First-principles data

According to HISS, a Si dangling bond (backed by three Si) near the interface of HfO2 on Si(001) (0.6 Å into the Si from interface 1, the upper (001) face of Si against HfO2, total charge +1, reaction: Si-H → bare Si + H in a nearby bond) (remark: one path at one site in one model; the same calculation in HSE06 missed its lab check) has a barrier height for the reverse reaction of 1.12 eV.
At the r²SCAN on r²SCAN+rVV10 geometries level, a B atom (in BH3; bonded to 3 H, and to 2 Si of the surface) of reacted BH3 (inserted into a surface Si-Si bond) on 2×1-reconstructed Si(100) slab with both atoms of every dimer singly Cl-terminated (coverage 0.85 per nm²) (remark: other products may be lower) shows an initial-state Bader charge of B (no core hole) of 0.61 e, a final-state partial charge on B from Bader analysis, including the charge of the core hole of -1.01 e and an adsorbate Bader electron gain in the core-hole state (overstates charge transfer) of 0.63.